Simulation summary

compound, space group, case, method, remark, result
the aqueous cleavage of the Si-Ge bond of Si(GeH3)(OH)2-GeH3 (a cluster model of SiGe) by F⁻, -, "no further explicit waters, etchant at 1 mol/L, associative path", DLPNO-CCSD(T)/CBS//B3LYP-D4 plus ωB97M-V/SMD solvation, this method missed its lab check; the change with temperature is unreliable; with so few waters the barrier may be far off; ωB97M-V's barriers for Ge and SiGe are far above those from measured etch rates, "log10 of the Eyring rate per bond in s⁻¹ (80 °C, 1 mol/L of etchant) 9.5"
cubic GaAl3P4, "P-43m, #215", "rhenium dopant on an aluminum site (ReAl), an ordered alloy", r2SCAN, -, "distance from the Re atom to its nearest neighbour, P (charge -1) 2.32 Å; displacement of the Re atom from the lattice site (charge -1) 0.07 Å"
hafnon (hafnium orthosilicate), -, "boron-lanthanum pair (BSi–LaHf), charge -1, Cs symmetry, local vibrational mode: the highest of 2, in a phonon gap", r2SCAN, "its lab check passed, but had no case like this", harmonic wavenumber 743 cm-1; harmonic wavenumber (¹⁰B in place of ¹¹B at the defect's B) 769 cm-1
reaction Ru(Me-amd)2(CO)2* + O* → Ru(Me-amd)(CO)2* + CH3NC(CH3)(O)NCH3* on Ru(0001) precovered with 7.5 O per nm², -, "1.59 nm² cell, Me-amd: N,N'-dimethylacetamidinate", rev-vdW-DF2, "this method missed its lab check on clean surfaces' barriers; the barrier may be far too high, as the path may not begin at the reactant's lowest pose; the barrier may be too low, as DFT didn't follow the whole path; a lower path may have been missed; only an estimate, as no saddle converged", activation barrier from the separately adsorbed reactants 4.19 eV